At the PBEsol+U level, rhombohedral HgTe2Zn [R3m] shows a volume of 31 Å³ per atom. At the r2SCAN level, GeSi2 [I-4m2] shows a length of lattice vector a of 3.898 Å, a c-axis lattice parameter of 16.49 Å, a density ρ of 3.414 g/cm^3, an average nearest-neighbor distance ⟨d_NN⟩ of 2.379 Å, a distance from germanium to the closest atom in its first coordination shell of 2.393 Å and a longest Ge–neighbour distance in the first coordination sphere of 2.397 Å. At the LDA level, monoclinic O4SiSn [P2/c] shows an electron effective mass m* of 0.30 m₀. At the LDA level, rhombohedral B2In2P3Sb [R3m] shows a near-Fermi-level density of states (DOS, window half-width ≈ 0.2 eV) of 0.033 states/eV per atom. At the PET-OMat-S (machine-learned potential) level, IrPt2Al3 [Cmmm] shows an E_form of -0.9 eV/atom. At the r2SCAN level, orthorhombic Be3CdSe2Te2 [Fmm2] shows a density ρ of 5.099 g/cm^3, an average nearest-neighbor distance ⟨d_NN⟩ of 2.371 Å, a length of lattice vector a of 8.013 Å, a unit cell dimension b of 8.050 Å, a c-axis lattice parameter of 11.16 Å and a Be–neighbour distance averaged over the 4 closest atoms of 2.378 Å. At the LDA level, tetragonal S4TeZn5 [I-4m2] shows an electron effective mass m* of 0.15 m₀. According to HSE06, cubic Ga2OTi6 [Fm-3m] has a calculated E_g of 0.4 eV. At the vdW-DF3-opt2 level, rhombohedral Al5As3PSb [R3m] shows a volume of 24 Å³ per atom. According to HSE06, orthorhombic Sr2GeO4 (strontium orthogermanate) [Ama2] ((010) biaxial strain, ε_∥ = -3%, ε_⊥ = 0) has a calculated direct gap E_g,dir of 5.093 eV. According to r2SCAN, rhombohedral Ir4P4STe3 [R3] ((0001) biaxial strain, ε_∥ = +3%, ε_⊥ = 0) (remark: without LO-TO splitting) has an ω_max(Γ) of 374 cm^-1. At the HSE06 level, orthorhombic Al3As3In2Sb2 [Imm2] shows a calculated direct gap E_g,dir of 1.035 eV. According to PBEsol, monoclinic CMo2N2Ti [Cm] has a bulk modulus of 349 GPa. According to HISS, tetragonal BeGeHgS4 [I-4] (lattice parameters set to BeHgGeSe4 values) (remark: without LO-TO splitting) has an ω_max(Γ) of 462 cm^-1. According to r2SCAN, monoclinic AlO8ScTa2 [P2/m] has a lowest zone-centre optic mode frequency (negative when imaginary) of 43.81 cm^-1. According to DD-PBE0, trigonal Mg5P4Sr [P-3m1] has a calculated direct gap E_g,dir of 2.634 eV. According to HSE06, orthorhombic Cd4SeTe3 [Cmmm] has a volume of 27 Å³ per atom. At the MACE-MPA-0 (machine-learned potential) level, orthorhombic C2VW [Pmm2] shows a volume of 10 Å³ per atom. At the PBEsol level, Ce3CrN [Pm-3m] (on the lattice of Ce3AlN) (remark: doubtful) shows a largest on-site spin moment of 3.639 Bohr magnetons. According to HSE06, rhombohedral SrTiF6 (strontium fluorotitanate) [R-3m] ((0001)-plane biaxial strain: -1.5%) has a calculated E_g of 6.5 eV. According to N12, AuCu I has a near-Fermi-level density of states (DOS, window half-width ≈ 0.2 eV) of 0.281 states/eV per atom. According to PET-OMat-S (machine-learned potential), tetragonal AgAlMg2O4 [I-42m] has a lowest zone-centre optic mode frequency (negative when imaginary) of 83.81 cm^-1. According to LAK, hexagonal HfTe [P-6m2] has a near-Fermi-level density of states (DOS, window half-width ≈ 0.2 eV) of 0.110 states/eV per atom. At the r2SCAN level, tetragonal Ga2N7Sc2Y3 [I4/mmm] shows a hole effective mass m_h* harmonically averaged over directions of 0.360 m₀. According to HSE06, tetragonal CaCd4Zn2 [I4/mmm] has an E_form of -0.1 eV/atom. At the r2SCAN+D4 level, monoclinic Bi4P2SSe3 [Cm] (remark: doubtful: it includes the strain energy of another functional's geometry) shows an E_form of -0.3 eV/atom. According to r2SCAN, MgSnF6 [C2/m] has a density ρ of 3.754 g/cm^3, an average nearest-neighbor distance ⟨d_NN⟩ of 1.968 Å, a unit cell dimension b of 5.571 Å, a c-axis lattice parameter of 5.365 Å, an angle β between the conventional lattice vectors a and c of 125.1 degrees and an average Sn-site bond length (6 nearest neighbors) of 1.967 Å. According to r2SCAN, CrCu5 [Cmmm] (remark: not the ground state) has a volume of 12 Å³ per atom. According to r2SCAN+D3(BJ), rhombohedral Cd5Se4Te [R3m] (remark: doubtful: it includes the strain energy of another functional's geometry) has an E_form of -0.7 eV/atom. According to PBEsol, cubic KNa2Sb [Fm-3m] ((001) biaxial strain, ε_∥ = +1.6%, ε_⊥ = 0) has a calculated E_g of 0.6 eV. When KNa2Sb (cubic, Fm-3m) is measured, the band gap is 1.0 eV (p-type photocathode). At the DD-r2SCANH level, monoclinic CdHgS4Zn2 [Cm] shows a calculated direct gap E_g,dir of 2.369 eV. At the r2SCAN level, trigonal RuTi2 [P-3m1] shows a density ρ of 7.160 g/cm^3, an average nearest-neighbor distance ⟨d_NN⟩ of 2.683 Å, a length of lattice vector a of 4.403 Å, a c-axis lattice parameter of 5.437 Å and an average Ti-site bond length (14 nearest neighbors) of 2.884 Å.